Calculated properties

When Ge2 N8 Si1 Sn3 [Pm, monoclinic] is calculated with PBE, the shortest N nearest-neighbour distance is 1.751 Å and the largest N–ligand distance in the first coordination shell is 2.057 Å. When CsPbBrCl₂ perovskite [P4/mmm, tetragonal] is calculated with PBE, the ΔE_f is -1.5 eV atom⁻¹.